Calculated properties

BaSrSi2O6 [P2_1, No. 4]
functional: r2SCAN with spin-orbit coupling, ΔSCF scaled to measurement
energy of Pb²⁺'s A band in absorption: 4.91 eV